| Formula | System | Theory | Remark | Defect-induced band shift relative to the Fermi level in cation plane 7 [eV] | Defect-induced band shift relative to the Fermi level in cation plane 8 [eV] |
|---|---|---|---|---|---|
| wurtzite Al0.67Sc0.33N(0001) capacitor with short-circuited Pt(111) electrodes | 8 cation planes thick, ordered alloy with zigzag chains of the rarer cation, fcc Pt strained to fit the film, abrupt single-domain model, polarized from bottom to top, with one N vacancy in the outermost layer at the top interface, one per 55 Å², neutral cell, planes counted from the interface that the polarization points away from | r²SCAN+rVV10 | not checked against measurements | -0.64 | -0.57 |